Simulation summary

With HSE06-D3(BJ)//r2SCAN+rVV10, we obtain for the etch step (*Si)SiH2(OH) + H(g) → *Si• + SiH3(OH)(g) (H• breaking the last Si-Si back bond) on hydrogen-terminated silicon (111) with one Si-H bond per top-layer atom (simulation cell of 1.15 nm²) (remark: its k-points omit Γ, so the gap may be too wide) a calculated band gap of the thin slab before the reaction step, including surface states of 1.85 eV, a slab valence band maximum (VBM) including surface states, relative to vacuum, before reaction of -5.49 eV, an E_LUMO (slab, before reaction, vs. vacuum) of -3.64 eV, a calculated electronic band gap of the thin slab model at the end of the step, including surface states, with any evolved gas removed of 1.50 eV, a vacuum-referenced energy of the slab's highest occupied state after reaction and desorption of any volatile product of -5.30 eV and a lowest unoccupied eigenvalue of the reacted slab, referenced to the vacuum level, with no gas-phase products present of -3.80 eV.

With HSE06-D3(BJ)//r2SCAN+rVV10, we obtain for the etch step (*O)3SiF + CH3F(g) → (*O)2SiF2 + *OCH3 (CH3F breaking the Si-O back bond) on SiO2(101) surface in the α-cristobalite phase with a silanol number of 4.9 OH/nm² (single silanols) (simulation cell of 1.63 nm²) a calculated band gap of the thin slab before the reaction step, including surface states of 7.75 eV, a slab valence band maximum (VBM) including surface states, relative to vacuum, before reaction of -9.15 eV, an E_LUMO (slab, before reaction, vs. vacuum) of -1.40 eV, a calculated energy gap Eg of the thin slab with its surface states at the transition state of 4.31 eV and a calculated gap between the highest occupied and lowest unoccupied levels of the thin slab with adsorbed products, including surface states of 7.11 eV.

Calculations on the etch step (*Si)SiF3 + HF(g) → *SiH + SiF4(g) (HF breaking the last Si-Si back bond; once the site has reacted with 2 F2) on fluorine-passivated Si0.5Ge0.5(100)-2×1 surface with a single F bonded to every dimer atom (before its 2.34 Å bond breaks, the reacting Si has bonded neighbors F at 1.56, 1.58, 1.59 Å and Si at 2.34 Å, simulation cell area 1.22 nm²) with HSE06-D3(BJ)//r2SCAN+rVV10 (remark: its k-points omit Γ, so the gap may be too wide; one random arrangement of the alloy) yield a calculated band gap of the thin slab before the reaction step, including surface states of 2.07 eV, a slab valence band maximum (VBM) including surface states, relative to vacuum, before reaction of -7.51 eV and an E_LUMO (slab, before reaction, vs. vacuum) of -5.44 eV.

Calculations on the etch step (*N)2(*NH)SiCl + H2O(g) → (*N)2SiCl(OH)···*NH2 (H2O adding across the Si-N back bond (to *NH)) on (0001) surface of β-Si3N4 terminated by NH2 (6.0 nm⁻²) and NH (6.0 nm⁻²) (simulation cell of 1.50 nm²) with r2SCAN+rVV10 yield a calculated band gap of the thin slab before the reaction step, including surface states of 3.91 eV and a calculated energy gap Eg of the thin slab with its surface states at the transition state of 4.06 eV.

With HSE06-D3(BJ)//r2SCAN+rVV10, we obtain for the etch step ClF3(g) → ClF (on 1 N) + 2 F (each on 1 Al) (ClF3 breaking its Cl-F bond) on (10-10) face of AlN with no preadsorbed species (simulation cell of 0.93 nm²) a calculated band gap of the thin slab before the reaction step, including surface states of 3.89 eV, a slab valence band maximum (VBM) including surface states, relative to vacuum, before reaction of -6.34 eV, an E_LUMO (slab, before reaction, vs. vacuum) of -2.45 eV and a calculated gap between the highest occupied and lowest unoccupied levels of the thin slab with adsorbed products, including surface states of 1.83 eV.

Calculations on the reaction O-H* + HfCl4 → O-HfCl3* + HCl (first ligand exchange) on hydroxylated monoclinic ZrO2(-111), with 2.3 terminal OH, 2.3 bridging OH and 2.3 H2O per nm² (in-plane supercell area of 1.33 nm²) with HSE06-D3(BJ)//r2SCAN+rVV10 yield a calculated thin-slab band gap including surface states before the reaction of 5.58 eV, a highest occupied orbital energy E_HOMO of the unreacted slab (vacuum level at zero) of -7.37 eV, a pre-reaction slab LUMO (vs. vacuum) of -1.79 eV, a calculated band gap Eg of the thin slab with surface states at the transition-state geometry of 5.52 eV, a calculated gap between the highest occupied and lowest unoccupied levels of the reacted thin slab (surface states included, any gaseous product removed) of 5.55 eV and a vacuum-referenced highest occupied level of the reacted slab once any volatile product has desorbed of -8.32 eV.

Calculations on the reaction InCl(g) → InCl* (adsorption of a growth species) on H-covered GaP(001)-2×2 (one H on each dimer, 1.18 nm² cell) with r2SCAN+rVV10 (remark: its k-points omit Γ, so the gap may be too wide) yield a calculated gap of the thin slab with its surface states (before adsorption) of 1.89 eV and a calculated gap of the thin slab with its surface states (with the molecule adsorbed) of 1.86 eV.

Calculations on the etch step (*Ge)GeH3 + H(g) → *Ge• + GeH4(g) (H• breaking the last Ge-Ge back bond; once the site has reacted with 2 H2) on hydrogen-terminated germanium (111) with one Ge-H bond per top-layer atom (simulation cell of 1.25 nm²) with HSE06-D3(BJ)//r2SCAN+rVV10 (remark: its k-points omit Γ, so the gap may be too wide) yield a calculated band gap of the thin slab before the reaction step, including surface states of 1.88 eV, a slab valence band maximum (VBM) including surface states, relative to vacuum, before reaction of -4.92 eV and an E_LUMO (slab, before reaction, vs. vacuum) of -3.04 eV.

With HSE06-D3(BJ)//r2SCAN+rVV10, we obtain for a neutral Sn atom on Si's site in H-covered Si(001)-2×1, strained by −3.0% in its plane (2.22 nm² cell) (remark: its k-points omit Γ, so the gap may be too wide) a calculated gap of the thin slab with its surface states (with Sn in the top atomic layer) of 1.55 eV, a highest occupied level of the slab (with Sn in the top atomic layer, relative to vacuum) of -5.11 eV, a lowest unoccupied level of the slab (with Sn in the top atomic layer, relative to vacuum) of -3.56 eV, a calculated gap of the thin slab with its surface states (with Sn in the second atomic layer) of 1.55 eV, a highest occupied level of the slab (with Sn in the second atomic layer, relative to vacuum) of -5.10 eV and a lowest unoccupied level of the slab (with Sn in the second atomic layer, relative to vacuum) of -3.55 eV.

With HSE06-D3(BJ)//r2SCAN+rVV10, we obtain for the etch step (*NH)(*O)SiF2 + HF(g) + H2O(g) → (*O)SiF3···*NH2 + H2O(g) (HF adding across the Si-N back bond, with H2O as the proton's relay; once the site has reacted with 1 HF) on amorphous Si2N2O with 1.7 NH2, 3.4 OH and 3.4 NH per nm² (at the Si that starts bonded to F at 1.58, F at 1.60, O at 1.62 and N at 1.68 Å, 1.18 nm² cell) (remark: its edge-sharing tetrahedra may be unusually reactive; one patch of a glass that a learned potential made; one site of one small amorphous model; other bonds change too; the surface is metastable, as it has a lower form) a calculated electronic band gap of the thin slab model at the end of the step, including surface states, with any evolved gas removed of 5.29 eV, a vacuum-referenced energy of the slab's highest occupied state after reaction and desorption of any volatile product of -6.75 eV and a lowest unoccupied eigenvalue of the reacted slab, referenced to the vacuum level, with no gas-phase products present of -1.47 eV.

Calculations on the etch step (*C)3SiH + H2O(g) → (*C)2SiH(OH) + *CH (H2O breaking the Si-C back bond) on 4H-SiC(0001), with one H on each top Si atom (0.98 nm² cell) with HSE06-D3(BJ)//r2SCAN+rVV10 (remark: on the hexagonally stacked one of this polytype's two terraces) yield a calculated band gap of the thin slab before the reaction step, including surface states of 3.44 eV, a slab valence band maximum (VBM) including surface states, relative to vacuum, before reaction of -6.51 eV, an E_LUMO (slab, before reaction, vs. vacuum) of -3.07 eV, a calculated energy gap Eg of the thin slab with its surface states at the transition state of 3.37 eV and a calculated gap between the highest occupied and lowest unoccupied levels of the thin slab with adsorbed products, including surface states of 3.39 eV.

Calculations on the etch step Cl2(g) → Cl (held as an anion, near the surface but with no covalent bond to it) + Cl (on 3 Mo) (Cl2 breaking its Cl-Cl bond) on monolayer MoS2, with one top S in 16 missing (simulation cell of 1.40 nm²) with HSE06-D3(BJ)//r2SCAN+rVV10 (remark: its k-points omit Γ, so the gap may be too wide) yield a calculated band gap of the thin slab before the reaction step, including surface states of 1.68 eV, a slab valence band maximum (VBM) including surface states, relative to vacuum, before reaction of -6.28 eV, an E_LUMO (slab, before reaction, vs. vacuum) of -4.60 eV and a calculated gap between the highest occupied and lowest unoccupied levels of the thin slab with adsorbed products, including surface states of 1.56 eV.

Calculations on the etch step PF3(g) → F (on 1 In and 1 Zn) + PF2 (on 1 O) (PF3 breaking its P-F bond) on adsorbate-free amorphous InGaZnO4 (simulation cell of 1.16 nm²) with HSE06-D3(BJ)//r2SCAN+rVV10 (remark: one patch of a glass that a learned potential made) yield a calculated band gap of the thin slab before the reaction step, including surface states of 2.99 eV, a slab valence band maximum (VBM) including surface states, relative to vacuum, before reaction of -8.03 eV, an E_LUMO (slab, before reaction, vs. vacuum) of -5.04 eV, a calculated energy gap Eg of the thin slab with its surface states at the transition state of 3.10 eV and a calculated gap between the highest occupied and lowest unoccupied levels of the thin slab with adsorbed products, including surface states of 2.93 eV.

Calculations on a neutral Sb atom on Si's site in hydrogen-covered Si(001) (2×1 reconstruction, lateral strain −3.0%) (in-plane supercell area of 2.22 nm²) with r2SCAN+rVV10 (remark: a state is metallic, and so sensitive to the k-mesh; its k-points omit Γ, so the gap may be too wide) yield a calculated gap of the thin slab with its surface states (with Sb in the sixth atomic layer) of 0.02 eV and a calculated gap of the thin slab with its surface states (with Sb in the ninth atomic layer) of 0.02 eV.

With HSE06-D3(BJ)//r2SCAN+rVV10, we obtain for the etch step CH2F2(g) → CH2F (on 1 N) + F (on 1 Ga) (CH2F2 breaking its C-F bond) on bare GaN(10-10) (0.99 nm² cell) a calculated band gap of the thin slab before the reaction step, including surface states of 2.82 eV, a slab valence band maximum (VBM) including surface states, relative to vacuum, before reaction of -6.32 eV, an E_LUMO (slab, before reaction, vs. vacuum) of -3.50 eV, a calculated energy gap Eg of the thin slab with its surface states at the transition state of 2.28 eV and a calculated gap between the highest occupied and lowest unoccupied levels of the thin slab with adsorbed products, including surface states of 2.92 eV.